DFT results

[DFT (PBE)] GaAl5As6 (Pmm2, no. 25), arsenic-site antimony (site 2 of 4), 1 in 12 (remark: doubtful: it includes the strain energy of another functional's geometry): ΔE_sub = 0.67 eV
[PET-OMat-S (machine-learned potential)] PtPdGeSi (Pm, no. 6), platinum-site iridium (site 2 of 2), 1 in 8: ΔE_sub = 0.04 eV
[DFT (r2SCAN)] WMoS4 (P-6m2, no. 187), molybdenum-site chromium, 1 in 4 (remark: doubtful: it includes the strain energy of another functional's geometry): ΔE_sub = 1.26 eV
[MACE-MPA-0 (machine-learned potential)] HfTiO4 (Pmma, no. 51), titanium-site niobium, 1 in 4: ΔE_sub = 1.47 eV